First-principles data

| crystal | symmetry | system | functional | remark | result |
|---|---|---|---|---|---|
| Ba2Cu3AgO4 | C2/m, monoclinic | - | DFT-PBEsol | - | min. optical phonon freq. at Γ (imag. as negative) 25.87 cm-1; average ε∞ 6.253; orientationally averaged refractive index in the long-wavelength limit 2.501 |
| Ga2Al3P4As | Imm2, orthorhombic | +2.4% (010) biaxial strain, out-of-plane dimension fixed | DFT-r2SCAN | - | min. optical phonon freq. at Γ (imag. as negative) 81.13 cm-1; average ε∞ 8.483; orientationally averaged refractive index in the long-wavelength limit 2.913 |
| Sc2HfP2 | Immm, orthorhombic | - | DFT-r2SCAN | - | min. optical phonon freq. at Γ (imag. as negative) 53.84 cm-1 |
| tetragonal AgGaS2 | - | under biaxial strain of -1.5% in the (110) plane | DFT-HSE06 | - | min. optical phonon freq. at Γ (imag. as negative) 36.55 cm-1 |
| Al3PAs2 | Pmm2 | - | GFN1-xTB (tight binding) | - | min. optical phonon freq. at Γ (imag. as negative) 55.14 cm-1 |
| Pb2GaNbO6 | P4/mmm, tetragonal | - | DFT-PBEsol | - | min. optical phonon freq. at Γ (imag. as negative) -123.5 cm-1 |
| HfRh | Pmma, orthorhombic | - | DFT-PBEsol | - | min. optical phonon freq. at Γ (imag. as negative) 45.55 cm-1 |
| Cd2Zn2S3Te | P3m1 | - | MACE-MPA-0 (machine-learned potential) | - | min. optical phonon freq. at Γ (imag. as negative) 24.71 cm-1 |
| Sr2Bi2O7 | Imma, orthorhombic | +1% (010) biaxial strain, out-of-plane dimension fixed | MACE-MPA-0 (machine-learned potential) | - | min. optical phonon freq. at Γ (imag. as negative) 36.58 cm-1 |
| open-framework Si (Si24) | Cmcm, orthorhombic | under biaxial strain of +0.5% in the (010) plane | SevenNet-0 (machine-learned potential) | - | min. optical phonon freq. at Γ (imag. as negative) 53.74 cm-1 |
| Fe3NiCo2 | Cmmm, orthorhombic | - | PET-OMat-S (machine-learned potential) | - | min. optical phonon freq. at Γ (imag. as negative) 106.8 cm-1 |
| Au2In2BiSb | P-4m2, tetragonal | +3% (001) biaxial strain, out-of-plane dimension fixed | PET-OMat-S (machine-learned potential) | - | min. optical phonon freq. at Γ (imag. as negative) 31.58 cm-1 |
| GaAl5PAs5 | P3m1, trigonal | under biaxial strain of -1.2% in the (0001) plane | DFT-r2SCAN | - | min. optical phonon freq. at Γ (imag. as negative) 44.65 cm-1; average ε∞ 8.436; orientationally averaged refractive index in the long-wavelength limit 2.905 |
| In2Al3As5 | I-4m2, tetragonal | - | DFT-HSE06 | - | min. optical phonon freq. at Γ (imag. as negative) 51.34 cm-1 |
| Nb10SnPb | C2/m, monoclinic | under uniaxial strain of -1.5% in the [100] direction | DFT-PBEsol | - | min. optical phonon freq. at Γ (imag. as negative) 62.48 cm-1 |
| L12 AuPd3 | - | - | HISS | - | min. optical phonon freq. at Γ (imag. as negative) 123.6 cm-1 |
| BCl3 | P6_3/m, hexagonal | 3 GPa | PET-OMat-S+D3(BJ) (machine-learned potential) | - | min. optical phonon freq. at Γ (imag. as negative) 42.83 cm-1 |
| H5NCl2 | Imm2, orthorhombic | 4 GPa | DFT (LDA) | - | min. optical phonon freq. at Γ (imag. as negative) 120.8 cm-1 |
| K2CuGaF6 | C2/m | - | PBEsol+D3(BJ) | - | min. optical phonon freq. at Γ (imag. as negative) -50.90 cm-1; average ε∞ 2.117; orientationally averaged refractive index in the long-wavelength limit 1.455 |
| Ni2Ga2Sn | P-3m1 | -4.5% biaxial strain in the (0001) plane | HSE03 | - | min. optical phonon freq. at Γ (imag. as negative) 132.4 cm-1 |
| Sr2RuAlO6 | Fm-3m, cubic | +1.5% (001) biaxial strain, out-of-plane dimension fixed | MACE-MPA-0 (machine-learned potential) | not the ground state | min. optical phonon freq. at Γ (imag. as negative) -45.21 cm-1 |
| YCu3P | I4mm | - | DFT-PBEsol | - | min. optical phonon freq. at Γ (imag. as negative) 121.6 cm-1; phonon-limited basal-plane resistivity at 300 K 16.01 micro-ohm cm; c-axis ρe-ph at 300 K 11.67 micro-ohm cm; λ 0.286; electron MFP at 300 K 9.286 nm |
| YSc2InN4 | Cmmm, orthorhombic | - | DFT-HSE06 | - | min. optical phonon freq. at Γ (imag. as negative) 129.7 cm-1 |
| MgPbSeS | P1 | - | DFT-r2SCAN | - | min. optical phonon freq. at Γ (imag. as negative) 22.46 cm-1 |